## antimony trisulfide, two-dimensional structure, uniaxial strain of +0.8% parallel to the shortest primitive vector
GGA-PBE results
ionization potential (IP): 5.91 eV

## copper indium oxide (R3m)
GGA-PBE results
E_form: -0.89 eV per atom

## PtSnS4 (C2/m), -1.5% equibiaxial strain in (001)
PBE+D3(BJ) results
a: 12.29 Å
lattice parameter b: 3.560 Å
length of lattice vector c: 6.275 Å
theoretical density: 6.114 g/cc
average distance from each atom to its closest neighbor: 2.420 Å
shortest bond length from S to its first coordination sphere: 2.390 Å

## Al2InSc2N5 (C2/m)
PW91 results
average volume per atom: 10.6 A^3/atom